First-principles data

monoclinic Ti$_3$GeO$_8$ in P2/m, No. 10 | DFT-r2SCAN | net spin moment: 0.0 μB per atom
zinc-blende BeTe(110) on top of monoclinic Ba$_2$ZnO$_3$(001), fit 2 | r2SCAN+rVV10 | work of separation per unit area: 1.51 J/m² | shortest distance across the interface: 1.47 Å | interface dipole: 2.32 eV
cubic TiN(100) on top of P-AuBr(001) | r2SCAN+rVV10 (remark: this method failed a lab check: work of separation) | work of separation per unit area: 0.444 J/m²
I4/mcm Ta2Si(101) on R-3 CaSnO3(01-12) | r2SCAN+rVV10 with HSE06 band edges (remark: this method failed a lab check: a barrier's change between two metals on one substrate) | n-type Schottky barrier: 0.650 eV | p-type Schottky barrier: 4.15 eV
fcc Pt(100) on top of γ-Bi$_2$MoO$_6$(110) | r2SCAN+rVV10 | shortest distance across the interface: 2.05 Å | interface dipole: 0.941 eV
Pt(111) on CaTiO3(001) (orthorhombic perovskite structure) | r2SCAN+rVV10 | interface spacing: 1.99 Å
CdS/InAs0.625P0.375 on Zn0.125Mg0.875Se(110) | HSE06+SOC | valence band lineup (CdS measured from InAs$_{0.625}$P$_{0.375}$): -1.36 eV | theoretical bandgap of CdS: 2.07 eV | theoretical bandgap of InAs$_{0.625}$P$_{0.375}$: 0.725 eV
CdTe/Cd0.1875Mg0.8125Se0.125Te0.875 on Hg0.5Mg0.5Te(110) | HSE06+SOC | conduction band lineup (Cd$_{0.1875}$Mg$_{0.8125}$Se$_{0.125}$Te$_{0.875}$ measured from CdTe): 0.561 eV | valence band lineup (CdTe measured from Cd$_{0.1875}$Mg$_{0.8125}$Se$_{0.125}$Te$_{0.875}$): 0.574 eV | theoretical bandgap of CdTe: 1.27 eV | theoretical bandgap of Cd$_{0.1875}$Mg$_{0.8125}$Se$_{0.125}$Te$_{0.875}$: 2.40 eV